DFT results

optB88-vdW//rev-vdW-DF2 run on CHCHO adsorbed on the Ir(100) surface (remark: the same calculation in rev-vdW-DF2 missed its lab check) finished: formation energy (against CH4(g), H2O(g) and H2(g)) = 1.53 eV
r²SCAN+rVV10//rev-vdW-DF2 run on CHCCHCH(O)CC adsorbed on the Rh(100) surface (remark: the same calculation in rev-vdW-DF2 missed its lab check) finished: formation energy (against CH4(g), H2O(g) and H2(g)) = 7.05 eV
optB88-vdW//rev-vdW-DF2 run on CH3CH on the Al-terminated (110) surface of D0₂₃ ZrAl3 (remark: the same calculation in rev-vdW-DF2 missed its lab check) finished: formation energy (against CH4(g) and H2(g)) = 1.04 eV
HSE06 run on interstitial O near the interface of amorphous SiO2 on amorphous InGaZnO4 (model 2), 4.0 Å into the amorphous InGaZnO4 from interface 2, bonded to 2 In + 1 Zn at charge +2, bonded to 2 In + 1 Zn at charge -2, Fermi level at the VBM of amorphous InGaZnO4, against O2 molecules (remark: one site in one model; the defect moves or rebonds away from this site; not converged with the cell's size; its depth differs with its charge; not checked against measurements) finished: formation energy (charge -1) = 2.77 eV
r²SCAN+rVV10//rev-vdW-DF2 run on SiH3 adsorbed on Si-terminated Mo3Si(110) precovered with 8.9 Cl per nm², surface cell area 1.35 nm² (remark: the same calculation in rev-vdW-DF2 missed its lab check on clean surfaces; the layer rearranges into a higher form than its reference, and a lower one may exist) finished: formation energy (against SiH4(g) and H2(g)) = 0.60 eV, change in adsorption energy from the clean surface (positive if weaker) = 1.91 eV
HSE06 run on interstitial O in amorphous In-Zn oxide (In:Zn = 1:3), at a site where it rests at charge 0 as a peroxide ion, with O bonded to Zn at 1.94 Å, Zn at 2.09 Å, In at 2.42 Å, and O bonded to Zn at 2.01 Å, In at 2.16 Å, Zn at 2.50 Å, Fermi level at the conduction band minimum, against ½O2 (remark: a learned potential made the glass; not checked against measurements, and a related check on crystals missed; one site in one model) finished: formation energy (charge -2) = 0.15 eV
HISS run on interstitial O near the interface of amorphous La2O3 on amorphous SiO2, 4.4 Å into the amorphous La2O3 from interface 1, bonded to 2 La + 1 Si at charge +2, bonded to 2 La + 1 Si at charge -2, Fermi level at the VBM of amorphous La2O3, against O2 molecules (remark: one site in one model; includes a wider rearrangement of the stack; the defect moves or rebonds away from this site; not converged with the cell's size; its depth differs with its charge; not checked against measurements) finished: formation energy (charge +1) = -1.46 eV
HISS run on Ga on Hf's site near the interface of amorphous HfO2 on amorphous InGaZnO4, 0.6 Å into the amorphous HfO2 from interface 2, at a site bonded to 8 O, Fermi level at the VBM of amorphous InGaZnO4, against α-Ga and hcp Hf (remark: one site in one model; a hybrid's energy for a metal is a doubtful reference; not checked against measurements) finished: formation energy (charge +1) = 5.46 eV, formation energy (charge 0) = 7.73 eV, formation energy (charge -1) = 9.54 eV